Calculated properties

* an O vacancy with added F near the interface of Hf0.5Zr0.5O2/SiO2 on Si(001), 0.1 Å into the amorphous SiO2 from interface 2, the first interface of SiO2 with Hf0.5Zr0.5O2: r2SCAN meta-GGA (remark: one site in one model; not checked against measurements) energy gained by binding F, relative to interstitial F 1.5 Å into a-SiO₂, for E_F at the Si valence-band edge 0.99 eV, F dissociation energy to an interstitial site 1.5 Å into a-SiO₂, E_F at the silicon midgap (positive if bound) 0.99 eV, energy gained by binding F, relative to interstitial F 1.5 Å into a-SiO₂, for E_F at the Si conduction-band edge 0.88 eV